DFT results

Na incorporated on the Sn sublattice (Na_Sn) in kesterite SnZnCu2Se4 in I-4 (1 in every 4 substituted) was studied in DFT-r2SCAN, where its computed gap between filled and empty levels equals 0.000 eV.

Within DFT-r2SCAN, the (1 0 1) face of InLa3Mg2 in P4/mmm (14.8 Å slab) is found to have a density of states within about 0.2 eV of the Fermi level of 1.020 states/eV per atom.

Within MACE-MPA-0+D3(BJ) (machine-learned potential), neutral Bi on the In site (Bi_In) in InBi3S6 in Cmc2_1 (40-atom cell, μi = μi(pure element)) is found to have a formation energy of 1.01 eV.

Within DSH, Cd2GeSiP4 in I-4 (remark: doubtful: the step to a band edge, which was taken from another method's bands, may not hold here) is found to have a computed widest gap near the Fermi level of 2.063 eV and a computed gap between filled and empty levels of 2.063 eV.

Nb6IrSn in Pm-3 was studied in DFT-r2SCAN, where its lattice constant a equals 5.219 Å.

Within DFT-PBEsol, a (10-10) thin film of Cr2W (approximately 8 Å thick) is found to have a lattice constant a of 4.759 Å, a lattice constant b of 7.796 Å, a mean distance to the nearest neighbour of 2.363 Å and a height between the outermost atoms of 6.972 Å.

Within WC, Ca3Sn2PbHg3O6Cl6 in Cm (remark: doubtful: it includes the strain energy of another functional's geometry) is found to have a formation energy of -1.68 eV/atom.

CaAg4Zn2 in I4/mmm was studied in HISS, where its computed band gap equals 0.00 eV.

The (0001) surface of Pd2SnSe3 in P-3m1 (15.0 Å film) was studied in HISS, where its density of states within about 0.2 eV of the Fermi level equals 0.406 states/eV per atom.

The (100) surface of Mn2AlSi in I4/mmm (7.5 Å film) was studied in DFT-PBEsol, where its surface energy equals 2.01 J/m2.

Within HSEsol, neutral Al on the Hf site (Al_Hf) (next to 4 Al and 8 Hf) in AlInHf6 in P4/mmm (32-atom host supercell) is found to have a density of states within about 0.4 eV of the Fermi level of 0.667 states/eV per atom.

Within DFT-HSE06, the (1 0 0) face of NaRbS in P4/nmm (9.3 Å slab) is found to have an electron affinity of 1.33 eV.